| formula | space group | case | theory | mean outward shift of the defect site's first shell of neighbours [Å] | largest shift of a host atom [Å] |
|---|---|---|---|---|---|
| SnSi4C5 | R3m | neutral C-on-Si antisite (site 3 of 4), 40-atom cell | PBEsol | -0.192 | 0.217 |
| MoVN2 | P-6m2 | neutral vanadium vacancy, 32-site supercell | PBEsol | 0.042 | 0.134 |
| gamma-gallium selenide | R3m | neutral Ga antisite on the Se site (site 1 of 2), 28-atom supercell at +2% (0001) epitaxial strain | PBE+D3(BJ) | 0.086 | 0.153 |
| Al2NiRu | P4/mmm | neutral Ni vacancy, 32-site supercell | PBE | 0.002 | 0.048 |